Simulation summary

Task: estimate the PBEsol+D3 result for rhombohedral ordered In0.5Al0.5Sb [R3m, No. 160] (+1.5% (0001) biaxial strain, out-of-plane dimension fixed).
Answer: computed Eg^dir 0.180 eV

Q: What does DD-r2SCANH give for CdZn3S3Te [P3m1] (+1.5% uniaxial strain along [1-100], other dimensions held)?
A: The computed Eg^dir is 1.532 eV.

Task: estimate the TM result for monoclinic ordered Fr2Se0.5S2.5 [Cm, No. 8].
Answer: computed Eg^dir 1.455 eV

Task: estimate the TASK result for trigonal PbHgSeTe [P3m1, No. 156] (remark: doubtful: the gap is so narrow that the bands may be crossed or inverted).
Answer: computed Eg^dir 0.038 eV